Q: What does DFT-PBEsol give for cubic Na2WTlF6 (space group No. 225)?
A: The formation energy per atom is -1.88 eV per atom.

Task: estimate the DFT-PBE result for rhombohedral MgZnO2 (space group No. 166).
Answer: formation energy per atom -2.11 eV per atom

Q: What does DFT (LDA) give for orthorhombic Ti2TaNbO8 (space group No. 30) (remark: doubtful: it includes the strain energy of another functional's geometry)?
A: The formation energy per atom is -3.30 eV per atom.

Task: estimate the MS2 result for rhombohedral SnSi6C7 (space group No. 160) (remark: doubtful: it includes the strain energy of another functional's geometry).
Answer: formation energy per atom -0.03 eV per atom

Q: What does vdW-DF-C09 give for rhombohedral Bi2CoAlO6 (space group No. 146) (remark: doubtful: it includes the strain energy of another functional's geometry)?
A: The formation energy per atom is -1.78 eV per atom.

Task: estimate the PBE+U result for cubic Rb2Mn2O3 (space group No. 199).
Answer: formation energy per atom -1.59 eV per atom

Q: What does DFT (r2SCAN) give for trigonal Ag2CdTiO4 (space group No. 164) (remark: doubtful: it includes the strain energy of another functional's geometry)?
A: The formation energy per atom is -1.34 eV per atom.

Task: estimate the DFT-PBE result for Pt3NiSe4 (space group R3m) (remark: doubtful: it includes the strain energy of another functional's geometry).
Answer: formation energy per atom -0.14 eV per atom

Q: What does DFT-PBE give for rhombohedral SnGeSe2 (space group No. 166)?
A: The formation energy per atom is -0.31 eV per atom.

Task: estimate the DFT (LDA) result for hexagonal MnRu3B2C2 (space group No. 187).
Answer: formation energy per atom 0.18 eV per atom

Task: estimate the MS2 result for BaPbHf2O6 (space group P4/mmm) (remark: doubtful: it includes the strain energy of another functional's geometry).
Answer: formation energy per atom -3.10 eV per atom

Q: What does DFT-PBEsol give for tetragonal VFeN2 (space group No. 115)?
A: The formation energy per atom is -0.64 eV per atom.